Calculated properties

crystal  symmetry  theory  theoretical energy gap [eV]
KLiSi2O5  P21  HSE  6.46
NaScHfO4  Cmc21  r²SCAN  3.79